Calculated properties

When Pd25Ge9 (P-3) is calculated with DFT-HSE06, the E_form is -0.62 eV/atom. When a neutral Ni antisite on the Zn site in ordered Mg0.5Zn0.5Ni2 (F-43m, cubic) (24-atom simulation cell) is calculated with HISS, the density of states N(E) averaged over approximately E_F ± 0.4 eV is 0.568 states/eV per atom. When Ca2SnS4 (Ama2) is calculated with optB88-vdW, the computed width of the largest electronic gap close to E_F is 2.537 eV and the computed gap between the highest occupied and lowest unoccupied levels is 2.537 eV. As measured, Ca2SnS4 (orthorhombic) has a band gap of 2.32 eV. When the (110) surface of HfIr5Al4 (P4/mmm) (8.4 Å film) is calculated with DFT-r2SCAN, the computed electronic band gap is 0.00 eV. We ran rVV10 on a two-dimensional crystal of NbW2Mo2S10 (Cm, monoclinic) (1L) and found that its energy of cleavage is 0.49 J m⁻². We ran DFT-r2SCAN on Co replacing Ir (site 1 of 2) in Sc4Ir3Ni (I4/mmm, tetragonal) (substitution level 1/12) and found that its lattice constant a is 4.474 Å, its c-axis lattice parameter is 12.99 Å, its ⟨d_NN⟩ (dopant site, 8-fold coordination) is 2.730 Å and its volume change per atom is -0.646 %. We ran DFT-PBEsol on a neutral H interstitial in CaTl2Br4 (P-1, triclinic) (35-atom simulation cell) and found that its max. displacement of host atoms is 0.872 Å. When Hf substituting for Y in YCuO3 (Pnma) (1 in 8) is calculated with DFT-PBEsol, the substitution energy is -1.03 eV. When the ZrPdAg (110) surface (I4mm, tetragonal) (film thickness 12.3 Å) is calculated with mBEEF, the computed electronic band gap is 0.00 eV. We ran DFT (LDA) on Zr4CoPt (I422) and found that its density of states N(E) averaged over approximately E_F ± 0.2 eV is 1.331 states/eV per atom. When the NbW2 (010) surface (Cmmm, orthorhombic) (film thickness 13.5 Å) is calculated with DFT-r2SCAN, the surface energy per unit area is 2.98 J m⁻². We ran DFT-HSE06 on P replacing O (site 2 of 2) in trirutile MgBi2O6 (substitution level 1/24) and found that its computed gap between the highest occupied and lowest unoccupied levels is 0.000 eV. When a neutral C interstitial in Hf3Zr4N7 (C2/m, monoclinic) (42-atom simulation cell) is calculated with MGGAC, the density of states N(E) averaged over approximately E_F ± 0.4 eV is 0.287 states/eV per atom. When TiP4 (C2/c) is calculated with DFT-HSE06, the density of states N(E) averaged over approximately E_F ± 0.4 eV is 0.408 states/eV per atom. We ran DFT-r2SCAN on the Ti4TaRu5 (110) surface (P4/mmm, tetragonal) (film thickness 6.5 Å) (remark: doubtful) and found that its density of states N(E) averaged over approximately E_F ± 0.2 eV is 0.715 states/eV per atom. We ran PET-MAD-S 1.6 (machine-learned potential) on Ba6GaBi2 (P-62m) and found that its elastic constant C44 is 12.99 GPa, its maximum zone-centre phonon frequency ω_max of the modelled cell is 106.7 cm⁻¹, its ν (Hill average) is 0.270, its aggregate compressional wave velocity V_P is 2.630 km s⁻¹, its transverse elastic wave velocity in the polycrystal is 1.478 km s⁻¹ and its θ_D from the mean sound velocity is 139.2 K. We ran DFT-HSE06 on the Ba2LaAu (110) surface (P4mm, tetragonal) (film thickness 11.1 Å) and found that its computed electronic band gap is 0.00 eV. When the ordered CdS0.25Se0.75 (010) surface (C2/m, monoclinic) (film thickness 3.9 Å) is calculated with DFT-HSE06, the computed electronic band gap is 1.79 eV. We ran optB88-vdW on the YZrCu2Ga2 (11-20) surface (P-6m2, hexagonal) (film thickness 4.2 Å) and found that its density of states N(E) averaged over approximately E_F ± 0.2 eV is 1.188 states/eV per atom. We ran DFT-r2SCAN on ZnGa2S2TeSe (P1, triclinic) and found that its transverse elastic wave velocity in the polycrystal is 2.421 km s⁻¹ and its θ_D from the mean sound velocity is 276.7 K. We ran HSE12 on the Pb4S2SeTe (10-10) surface (R-3m, rhombohedral) (film thickness 3.7 Å) and found that its ionization potential (IP) is 4.81 eV. When the CaIr2RhAl4 (10-10) surface (R-3m, rhombohedral) (film thickness 6.1 Å) is calculated with r2SCAN+SOC (remark: doubtful: it includes the strain energy of another functional's geometry), the surface energy per unit area is 1.64 J m⁻². We ran DFT-PBEsol on the K2NaCdF6 (100) surface (I4/m, tetragonal) (film thickness 12.0 Å) and found that its E_vac − E_F is 7.69 eV. We ran DFT-r2SCAN on Ti2Co3Ir2Pt (C2/m, monoclinic) and found that its density is 13.59 g/cm3, its mean nearest-neighbour distance is 2.618 Å, its lattice constant a is 9.011 Å, its lattice parameter b is 5.336 Å, its c-axis lattice parameter is 5.266 Å and its interaxial angle β in the conventional cell is 124.7 deg.